{"compound": "a-InGaZnO4 at a low density of 4.75 g/cm³", "system": "In atom (neighbours O at 2.06, 2.12, 2.14 and 2.16 Å; nearest metal Zn at 2.89 Å; 1.74 Å from the defect) with the most spin in its sphere at an O vacancy (charge +1; the missing O was bonded to 1 In, 1 Ga and 1 Zn; nearest metals In at 1.7 Å, Zn at 1.9 Å, Ga at 2.7 Å, Zn at 2.9 Å and Zn at 3.6 Å)", "method": "LAK on r²SCAN geometries", "remark": "a learned potential made the glass; this form is never the stable one in HSE06", "s-like net spin within the atom's PAW radius [electrons]": 0.071, "p-orbital spin population in the atom's PAW sphere [electrons]": 0.073, "local d spin magnetization in the PAW sphere [electrons]": 0.013}